{"formula": "Ti6CN2", "sg": "C2/m", "xc": "r2SCAN", "ρ [g/cm^3]": 4.71, "formation energy with respect to competing phases [meV/atom]": 26, "energy of cohesion [eV/atom]": 6.24, "electronic DOS g(EF) [per eV per atom]": 0.44}
{"formula": "CaRh5P3(112) surface", "sg": "Cmcm", "xc": "r2SCAN", "remark": "perhaps lowered by a distortion", "E_surf [J/m^2]": 1.4}
{"formula": "SiI2Cl", "sg": "C2/m", "xc": "HSE06", "calculated Eg [eV]": 4.2}
{"formula": "Hf2CSb", "sg": "P6_3/mmc", "xc": "r2SCAN", "magnetization M [μB per atom]": 0.0}